With HSE06 hybrid DFT, we obtain for Rh2NpGe2 (space group I4/mmm) a magnetic moment per atom of 0.9 Bohr magnetons per atom.
With HSE06 hybrid DFT, we obtain for the Fe2CaSiP (100) surface (space group I4mm) (slab thickness = 3.9 Å) a magnetic moment per atom of 1.0 Bohr magnetons per atom.
With DFT-LDA, we obtain for CoAl5 (space group P-3m1) a magnetic moment per atom of 0.1 Bohr magnetons per atom.
With r2SCAN meta-GGA, we obtain for manganese selenate (MnSeO4) (space group Cmcm) a magnetic moment per atom of 0.8 Bohr magnetons per atom.
With r²SCAN+rVV10, we obtain for CoFe2 (space group I4/mmm) a magnetic moment per atom of 2.5 Bohr magnetons per atom.
Calculations on WUB4 (space group Cmmm) with r2SCAN meta-GGA (remark: doubtful) yield a magnetic moment per atom of 0.3 Bohr magnetons per atom.
With HSE06 hybrid DFT, we obtain for IrSr3O6 (space group C2/m) a magnetic moment per atom of 0.3 Bohr magnetons per atom.
With DFT (PBEsol), we obtain for the Ga3Co4Hf2 (010) surface (space group C2/m) (slab thickness = 8.6 Å) a magnetic moment per atom of 0.0 Bohr magnetons per atom.
Calculations on V2TiO5 (space group Cmcm) with r2SCAN meta-GGA yield a magnetic moment per atom of 0.5 Bohr magnetons per atom.
With DFT (PBEsol), we obtain for Ti2MnSe3S3 (space group Cm) a magnetic moment per atom of 0.3 Bohr magnetons per atom.
Calculations on Ir2PuSi2 (space group P4/nmm) with rVV10 (remark: not the ground state) yield a magnetic moment per atom of 1.0 Bohr magnetons per atom.
Calculations on the (100) surface of RuFeSi (space group Cmcm) (5.7 Å film) with DFT (PBEsol) yield a magnetic moment per atom of 0.8 Bohr magnetons per atom.
With HSE06 hybrid DFT, we obtain for the Ga2Co4Mn2C (101) surface (space group I4/mmm) (slab thickness = 4.2 Å) a magnetic moment per atom of 1.5 Bohr magnetons per atom.
Calculations on Cu3Ag2F8 (space group C2/m) with DFT (PBEsol) yield a magnetic moment per atom of 0.2 Bohr magnetons per atom.
With r2SCAN meta-GGA, we obtain for Ni5Mn (space group P-62m) a magnetic moment per atom of 1.2 Bohr magnetons per atom.
With r2SCAN meta-GGA, we obtain for Co4CrMn3Ge4 (space group C2/m) a magnetic moment per atom of 1.4 Bohr magnetons per atom.
With HISS, we obtain for MnTlSbI6 (space group P312) a magnetic moment per atom of 0.6 Bohr magnetons per atom.
With HSE06 hybrid DFT, we obtain for a (100) film of CaVO3 (about 8 Å thick) a magnetic moment per atom of 0.2 Bohr magnetons per atom.
With DFT (PBEsol), we obtain for Ga2Mn2Cu2Se5S (space group P1) (remark: not the ground state) a magnetic moment per atom of 0.8 Bohr magnetons per atom.
With DFT-LDA, we obtain for the ThCr2Si2-type Fe2NpGe2 (100) surface (slab thickness = 4.0 Å) a magnetic moment per atom of 0.2 Bohr magnetons per atom.
With r2SCAN meta-GGA, we obtain for the UGeTe (100) surface (space group I4/mmm) (slab thickness = 4.1 Å) a magnetic moment per atom of 0.7 Bohr magnetons per atom.
With WC, we obtain for the Zn2MnN3 (100) surface (space group Cmc21) (slab thickness = 9.4 Å) (remark: not the ground state) a magnetic moment per atom of 0.3 Bohr magnetons per atom.
With DFT (PBEsol), we obtain for the GaIrFeTi (110) surface (space group F-43m) (slab thickness = 10.5 Å) a magnetic moment per atom of 0.1 Bohr magnetons per atom.
With HSEsol, we obtain for D019 PtCo3 a magnetic moment per atom of 1.6 Bohr magnetons per atom.